{"formula": "bare monoclinic HfO2(001)", "case": "surface Hf atom (bonded to 5 O and H, and to C of the adsorbate; 0.8 Å below the adsorbate-free surface's top heavy atom) beside intact adsorbed ZnEt2, coverage 0.95 per nm²", "xc": "HSE06 ΔSCF on r2SCAN+rVV10 geometries", "remark": "its lab check passed, but had no case like this; the surface is metastable, as it has a lower form; its calibration, in a metal, may not carry over; less sure for a transition metal in a compound", "Hf 4f7/2 BE (vs. E_vac of the adsorbate-free surface, one-point calibration to experiment) [eV]": 22.37}